DFT results

wurtzite GaN (P63mc), interstitial F, charge -1, atom: N with 4 Ga at 1.91 to 2.00 Å and 1 F at 2.43 Å, 2.4 Å from the defect by HSE06 ΔSCF on r²SCAN geometries (remark: such values missed their lab check) -> core-level N 1s binding-energy shift (relative to the perfect crystal) -0.79 eV
β-Si3N4(0001) surface with 6.0 NH2 and 6.0 NH groups per nm², N atom (in C4H14N3Zr; bonded to 2 H and Zr; accepting an H bond from N) of the adsorbed product of the step N-Zr(NMe2)3* + NH3 → N-Zr(NH2)(NMe2)2* + HNMe2 (earlier: Zr(NMe2)4 binds at N-H and loses NMe2 as HNMe2), surface coverage 0.67 nm⁻² by r²SCAN ΔSCF on r²SCAN+rVV10 geometries (remark: not checked against measurements; the product may have lower forms) -> core-level N 1s binding-energy shift (relative to N bonded to 3 H in gaseous NH3) -4.47 eV, initial-state part of the N 1s shift (relative to N bonded to 3 H in gaseous NH3) -1.72 eV, final-state (screening) part of the N 1s shift (relative to N bonded to 3 H in gaseous NH3) -2.75 eV
clean (110) surface of molybdenum, N atom (in C6H14N; bonded to 2 C, and to 2 Mo of the surface) of the adsorbed product of the step SiH3(NiPr2) → SiH3* + NiPr2*, surface coverage 0.89 nm⁻² by PBEsol ΔSCF on r²SCAN+rVV10 geometries (remark: not checked against measurements; the product may have lower forms) -> core-level N 1s binding-energy shift (relative to N bonded to 2 C and Si in gaseous SiH3(NiPr2), after adding the adsorbate-free surface's work function) -0.72 eV
p(2×2) asymmetric-dimer reconstruction of clean Ge(100), N atom (bonded to 2 C, and to Ge of the surface) of intact adsorbed pyridine, surface coverage 0.78 nm⁻² by r²SCAN ΔSCF on r²SCAN+rVV10 geometries (remark: not checked against measurements; less sure, as electrons probably drifted into a level that the hole pulls down) -> core-level N 1s binding-energy shift (relative to N bonded to 2 C in gaseous pyridine) 0.50 eV, final-state (screening) part of the N 1s shift (relative to N bonded to 2 C in gaseous pyridine) -2.62 eV
structural model 2 of the SiO2 film on Si3N4, N atom (bonded to 3 Si at 1.73 to 1.77 Å; 3.2 Å from the defect's centre; 5.2 Å into the amorphous Si3N4 from the interface) at a Si dangling bond (backed by three N) (charge -1; 5.4 Å into the amorphous Si3N4 from the interface) in a stack by PBEsol ΔSCF on HSE06 geometries (remark: atoms' shifts narrowly missed their lab check; one small model of the interface; the defect has rebonded away from its first site) -> core-level N 1s binding-energy shift (relative to the same atom without the defect) -0.21 eV, initial-state part of the N 1s shift (relative to the same atom without the defect) -0.21 eV, final-state (screening) part of the N 1s shift (relative to the same atom without the defect) 0.00 eV
amorphous HfO2 with a surface OH density of 6.7 nm⁻², N atom (in C8H25N4Sn; bonded to 2 C and Sn; accepting an H bond from O) of reacted Sn(NMe2)4 (turned into C8H25N4Sn (with H from the slab, on Hf and O)), surface coverage 0.84 nm⁻² by HSE06 ΔSCF on r²SCAN+rVV10 geometries (remark: not checked against measurements; one small patch, and a learned potential made the glass; other products may be lower) -> core-level N 1s binding-energy shift (relative to N bonded to 2 C and Sn in gaseous Sn(NMe2)4) -0.53 eV
clean (0001) surface of ruthenium, N atom (in C4H12N2Si; bonded to 2 C and Si, and to Ru of the surface) of reacted SiH2(NMe2)2 (split into C4H13N2Si (on Ru) and H (on Ru)), surface coverage 0.99 nm⁻² by RPBE ΔSCF on r²SCAN+rVV10 geometries (remark: not checked against measurements; other products may be lower) -> core-level N 1s binding-energy shift (relative to N bonded to 2 C and Si in gaseous SiH2(NMe2)2, after adding the adsorbate-free surface's work function) -0.17 eV
low quartz (silicon dioxide), Li_i–N_O pair, charge 0, atom: N with 2 Si at 1.63 Å and 1 Li at 1.93 Å, part of the defect by HSE06 ΔSCF on r²SCAN geometries (remark: such values missed their lab check) -> core-level N 1s binding-energy shift (relative to N on O's site at charge -1) 1.53 eV
2H-aluminium nitride, N_i–B_Al pair, charge -1, atom: N with 1 B at 1.47 Å, 1 N at 1.49 Å and 3 Al at 1.97 to 2.16 Å, part of the defect by PBEsol ΔSCF on r²SCAN geometries (remark: such values missed their lab check) -> core-level N 1s binding-energy shift (relative to the perfect crystal) -0.10 eV
pristine TiN (100) facet, N atom (bonded to 2 C and Si, and to Ti of the surface; one of 2 alike) of intact adsorbed SiH(NMe2)3, surface coverage 0.86 nm⁻² by RPBE ΔSCF on r²SCAN+rVV10 geometries (remark: not checked against measurements; the hole is probably overscreened in this small cell) -> core-level N 1s binding-energy shift (relative to N bonded to 2 C and Si in gaseous SiH(NMe2)3, after adding the adsorbate-free surface's work function) -1.60 eV
nitrided SiO2 on (001) silicon, N atom (bonded to 3 Si at 1.71 to 1.83 Å; 3.4 Å from the defect's centre; 0.4 Å into the amorphous SiO2 from the interface) at a Si dangling bond (backed by three Si) (charge -1; 1.0 Å into the Si from the interface) in a stack by r²SCAN ΔSCF on HSE06 geometries (remark: atoms' shifts narrowly missed their lab check; one small model of the interface) -> core-level N 1s binding-energy shift (relative to the same atom without the defect) -0.55 eV
p(2×2) asymmetric-dimer reconstruction of clean Si(100), N atom (bonded to O and N, and to Si of the surface) of intact adsorbed N2O, surface coverage 0.85 nm⁻² by PBEsol ΔSCF on r²SCAN+rVV10 geometries (remark: not checked against measurements; at best metastable, as a reacted form is lower; less sure, as electrons probably drifted into a level that the hole pulls down) -> core-level N 1s binding-energy shift (relative to N bonded to N and O in gaseous N2O) -5.59 eV
bare (001) surface of C54-TiSi2, N atom (bonded to O, and to 2 Si and Ti of the surface) of intact adsorbed NO, surface coverage 0.64 nm⁻² by PBEsol ΔSCF on r²SCAN+rVV10 geometries (remark: not checked against measurements; the thin slab distorts; the surface is metastable, as it has a lower form; at best metastable, as a reacted form is lower) -> core-level N 1s binding-energy shift (relative to N bonded to 3 H in gaseous NH3, after adding the adsorbate-free surface's work function) -2.80 eV
amorphous InGaZnO4 with a surface OH density of 6.9 nm⁻², N atom (bonded to 2 C and Zr, and to Ga of the surface; N-C 1.47 to 1.48 Å, N-Zr 2.26 Å, N-surface Ga 2.07 Å) of intact adsorbed ZrCp(NMe2)3, surface coverage 0.86 nm⁻² by r²SCAN ΔSCF on r²SCAN+rVV10 geometries (remark: not checked against measurements; one small patch, and a learned potential made the glass; the surface is metastable, as it has a lower form; at best metastable, as a reacted form is lower) -> core-level N 1s binding-energy shift (relative to N bonded to 2 C and Zr in gaseous ZrCp(NMe2)3) 0.87 eV, initial-state part of the N 1s shift (relative to N bonded to 2 C and Zr in gaseous ZrCp(NMe2)3) 1.82 eV, final-state (screening) part of the N 1s shift (relative to N bonded to 2 C and Zr in gaseous ZrCp(NMe2)3) -0.95 eV
OH-terminated m-ZrO2(-111) (4.5 bridging OH nm⁻²), N atom (in C4H13N2OZr; bonded to 2 C and Zr, and to Zr of the surface) of the adsorbed product of the step O-Zr(NMe2)3* + H2O → O-Zr(NMe2)2(OH)* + HNMe2 (earlier: Zr(NMe2)4 binds at O-H and loses NMe2 as HNMe2), surface coverage 0.75 nm⁻² by r²SCAN ΔSCF on r²SCAN+rVV10 geometries (remark: not checked against measurements; the product may have lower forms) -> core-level N 1s binding-energy shift (relative to N bonded to 2 C and Zr in gaseous Zr(NMe2)4) -0.25 eV, initial-state part of the N 1s shift (relative to N bonded to 2 C and Zr in gaseous Zr(NMe2)4) 0.75 eV, final-state (screening) part of the N 1s shift (relative to N bonded to 2 C and Zr in gaseous Zr(NMe2)4) -1.00 eV
hydroxylated α-Al2O3 (0001) facet with bridge-bonded OH at a surface concentration of 15.3/nm², N atom (bonded to H, and to O of the surface; accepting 2 H bonds from O) of intact adsorbed NH, surface coverage 0.73 nm⁻² by r²SCAN ΔSCF on r²SCAN+rVV10 geometries (remark: not checked against measurements; at best metastable, as a reacted form is lower; less sure, as electrons probably drifted into a level that the hole pulls down) -> core-level N 1s binding-energy shift (relative to N bonded to 3 H in gaseous NH3) -3.32 eV, final-state (screening) part of the N 1s shift (relative to N bonded to 3 H in gaseous NH3) -2.48 eV